First-principles data

HSE06 run on MnBr2 [P63mc], sheet, 1 layer finished: magnetic moment per atom = 1.67 μB/atom
PBEsol run on monoclinic Ba7Au2In2 [C2/m, no. 12], V_Ba^× defect (site 1 of 3), relative to the pure elements, supercell of 33 atoms finished: ΔE_f = 1.59 eV
r²SCAN run on hexagonal Ba5Bi3 [P63/mcm, no. 193], Te_Bi defect, 1 out of 12 finished: density of states within about 0.4 eV of the Fermi energy = 0.430 states/eV per atom
LDA run on cubic Ta4NiPt3Si4 [P-43m, no. 215] finished: density of states within about 0.4 eV of the Fermi energy = 0.881 states/eV per atom
HSE06 run on monoclinic Pd2AuCu2 [C2/m, no. 12], (001)-oriented surface, 12.9 Å thick film (remark: doubtful: it includes the strain energy of another functional's geometry) finished: specific surface energy = 1.50 J/m2
HSE12 run on rhombohedral Ca4AuAg2In [R-3m, no. 166], Cd_Au defect, 1 out of 4 finished: density of states within about 0.4 eV of the Fermi energy = 0.416 states/eV per atom
PBEsol run on Ti2NbCo, (110) film, about 8 Å thick (on the ordered crystal's own axes), with Ni for the outermost Co finished: mean nearest-neighbour distance = 2.546 Å, thickness d from the bottommost to the topmost atom = 6.402 Å, distance from a substituted site to the nearest host atom in the film = 2.435 Å
r²SCAN run on monoclinic RbInBr2 [C2/c, no. 15] finished: CBM effective mass = 0.60 m_0
vdW-DF3-opt2 run on Ta7Mo [P-1], Hf substituting for Ta (next to 4 Mo and 4 Ta), 1 in 28 finished: density of states within about 0.4 eV of the Fermi energy = 1.203 states/eV per atom
PET-OMat-S (machine-learned potential) run on orthorhombic Rb2CuAgHfTe4 [C222, no. 21] finished: average volume per atom = 34.6 A^3/atom
r²SCAN run on monoclinic La3Al2Tl2Sn2 [Cm, no. 8] finished: ρ_calc = 7.213 g cm⁻³, mean nearest-neighbour distance = 2.899 Å, cell parameter a = 12.24 Å, length of lattice vector b = 4.623 Å, unit cell dimension c = 9.240 Å, β angle of the conventional unit cell = 100.4 °
HSE12 run on monoclinic Mg3Zn3S5Se [Cm, no. 8] finished: calculated bandgap = 3.97 eV
BEEF-vdW run on C15 TiCo2 [Fd-3m], Cr substituting for Ti, 1 in 8 finished: density of states within about 0.4 eV of the Fermi energy = 1.428 states/eV per atom, spin polarization ratio near the Fermi energy = -28.92 %, total spin magnetic moment of the cell = 13.9 μ_B, largest atomic spin magnetic moment = 2.717 μ_B
TM run on rhombohedral BaAuGa2 [R-3m, no. 166], (11-20)-oriented surface, 8.8 Å thick film (remark: doubtful: it includes the strain energy of another functional's geometry) finished: specific surface energy = 0.80 J/m2
PBEsol run on monoclinic Na2Li2IrO4 [C2/m, no. 12], (001)-oriented surface, 6.0 Å thick film finished: largest atomic spin magnetic moment = 0.517 μ_B
GAM run on CdZrF6 [Fm-3m], (001) surface, 16.9 Å film (remark: doubtful: it includes the strain energy of another functional's geometry) finished: specific surface energy = 0.27 J/m2
PBEsol run on monoclinic InGa2P3 [C2, no. 5] finished: formation energy from the elements = -0.33 eV per atom
r²SCAN run on cubic PuO2 [Fm-3m, no. 225], V_O^× defect, 24-atom supercell, Pu-rich conditions finished: ΔE_f = -2.46 eV
r2SCAN+rVV10 run on Nb2Mo3S7Se3 [Cm], sheet, 2 layers (remark: doubtful) finished: vacuum work function = 5.97 eV
PBEsol run on tetragonal Co2B [I4/mcm, no. 140], Mn_Co defect, 1 out of 16 finished: cell parameter a = 4.922 Å, unit cell dimension c = 4.169 Å, ⟨d⟩ from the doped site to its 15 NNs = 2.440 Å, relative change in volume per atom = 0.403 %
PBEsol run on cubic Mo4CrW3Mn4Al4 [P-43m, no. 215] (remark: not the ground state) finished: average volume per atom = 13.8 A^3/atom
optB88-vdW run on tetragonal Ta2Se [P4/nmm, no. 129] finished: density of states within about 0.4 eV of the Fermi energy = 0.596 states/eV per atom
r2SCAN+D3(BJ) run on cubic Po [Pm-3m, no. 221], (311)-oriented surface, 8.0 Å thick film (remark: doubtful: it includes the strain energy of another functional's geometry) finished: specific surface energy = 0.36 J/m2
PBEsol run on Ba3SrIn4P4 [I4mm] finished: polycrystalline longitudinal sound velocity = 3.581 km s⁻¹, isotropic aggregate V_S = 2.037 km s⁻¹, θ_D^el = 215.3 K
r²SCAN run on orthorhombic Sc3Cu2Ga3 [Cmcm, no. 63], Sn_Ga defect (10-fold site), 1 out of 18 finished: substitution energy E_sub = 0.29 eV
PBEsol run on orthorhombic LiSrAs [Pnma, no. 62], (010)-oriented surface, 4.5 Å thick film finished: E_vac − E_VBM = 2.96 eV
r²SCAN run on CaRh2GaGe [P4/nmm], (100) surface, 8.3 Å film finished: vacuum work function = 3.95 eV
PBEsol run on rhombohedral Ag3AuSe2 [R32, no. 155] (remark: without LO-TO splitting) finished: highest optical phonon frequency at Γ = 200 1/cm
HSE06 run on IrNiSn4 [P4/mmm], (101) surface, 3.6 Å film finished: calculated bandgap = 0.00 eV
r²SCAN run on monoclinic Cu4Al4S4Te3Se [Pm, no. 6] finished: CBM effective mass = 0.24 m_0
BEEF-vdW run on Ta3SiGe4 [P-43m] finished: formation energy from the elements = 0.91 eV per atom
GAM run on monoclinic Ni5Pt3Pd6Al2 [C2, no. 5] finished: calculated bandgap = 0.00 eV